Simulation summary

When Al3In3SSeTe4 (No. 8) is calculated with PET-MAD-S 1.6 (machine-learned potential) (remark: doubtful: it includes the strain energy of another functional's geometry), the energy relative to the composition-weighted average of In3Al3S2Te4 and In3Al3Se2Te4 in their Cm forms is -0.269 meV/atom.